{"formula": "gaseous WI2", "xc": "ωB97M(2)//PBE0-D3(BJ)", "energy of the broken-symmetry triplet relative to the quintet [kJ/mol]": 55.9}
{"formula": "gaseous CoBr3", "xc": "ωB97M-V//PBE0-D3(BJ)", "energy of the broken-symmetry triplet relative to the quintet [kJ/mol]": 25.2}